Boltzmann equation in r²SCAN+U, with Na's mass set to 7 run on NaCuO2 (Cmcm), temperature: 300, mass of: Na, mass: 7.0 finished: directionally averaged κ_L at room temperature from the r2SCAN+U phonon BTE with one element's mass altered = 13.83 W/(m K), maximum directional κ_lat at room temperature from the phonon BTE with r²SCAN+U force constants and an artificial mass for one element = 29.59 W/(m K), minimum over directions of the lattice thermal conductivity κ_l at room temperature from r2SCAN+U Boltzmann transport with mass substitution on one element = 5.33 W/(m K), lattice thermal conductivity anisotropy ratio κ_max/κ_min at room temperature (BTE, r2SCAN+U, one element's mass changed) = 5.55, average isotopically pure lattice thermal conductivity at room temperature (BTE, r2SCAN+U, atomic mass of one element modified) = 13.96 W/(m K), mean relative phonon linewidth at room temperature (BTE, r2SCAN+U, one element's mass changed) = 3.40 %
Boltzmann equation in r²SCAN+U, with V's mass set to 24.3 run on Mg3VO4 (Pm-3m), temperature: 300, mass of: V, mass: 24.3 (remark: without scattering by spins) finished: directionally averaged κ_L at room temperature from the r2SCAN+U phonon BTE with one element's mass altered = 45.44 W/(m K), maximum directional κ_lat at room temperature from the phonon BTE with r²SCAN+U force constants and an artificial mass for one element = 45.44 W/(m K), minimum over directions of the lattice thermal conductivity κ_l at room temperature from r2SCAN+U Boltzmann transport with mass substitution on one element = 45.44 W/(m K), lattice thermal conductivity anisotropy ratio κ_max/κ_min at room temperature (BTE, r2SCAN+U, one element's mass changed) = 1.00, average isotopically pure lattice thermal conductivity at room temperature (BTE, r2SCAN+U, atomic mass of one element modified) = 49.24 W/(m K), κ_lat(300 K) along the a axis from the BTE with r2SCAN+U force constants and mass substitution on one element = 45.44 W/(m K)
Boltzmann equation in r²SCAN+U, with Al's mass set to 52 run on AlCr(BO3)2 (R-3), temperature: 300, mass of: Al, mass: 52.0 (remark: without scattering by spins) finished: directionally averaged κ_L at room temperature from the r2SCAN+U phonon BTE with one element's mass altered = 34.58 W/(m K), maximum directional κ_lat at room temperature from the phonon BTE with r²SCAN+U force constants and an artificial mass for one element = 36.13 W/(m K), minimum over directions of the lattice thermal conductivity κ_l at room temperature from r2SCAN+U Boltzmann transport with mass substitution on one element = 31.48 W/(m K), lattice thermal conductivity anisotropy ratio κ_max/κ_min at room temperature (BTE, r2SCAN+U, one element's mass changed) = 1.15, average isotopically pure lattice thermal conductivity at room temperature (BTE, r2SCAN+U, atomic mass of one element modified) = 35.05 W/(m K), κ_lat(300 K) along the a axis from the BTE with r2SCAN+U force constants and mass substitution on one element = 36.13 W/(m K)
Boltzmann equation in r²SCAN+U, with Pt's mass set to 106.4 run on CuPtO2 (Pmna), temperature: 300, mass of: Pt, mass: 106.4 (remark: without scattering by spins) finished: directionally averaged κ_L at room temperature from the r2SCAN+U phonon BTE with one element's mass altered = 48.92 W/(m K), maximum directional κ_lat at room temperature from the phonon BTE with r²SCAN+U force constants and an artificial mass for one element = 51.58 W/(m K), minimum over directions of the lattice thermal conductivity κ_l at room temperature from r2SCAN+U Boltzmann transport with mass substitution on one element = 43.91 W/(m K), lattice thermal conductivity anisotropy ratio κ_max/κ_min at room temperature (BTE, r2SCAN+U, one element's mass changed) = 1.17, average isotopically pure lattice thermal conductivity at room temperature (BTE, r2SCAN+U, atomic mass of one element modified) = 49.98 W/(m K), κ_lat(300 K) along the a axis from the BTE with r2SCAN+U force constants and mass substitution on one element = 51.58 W/(m K)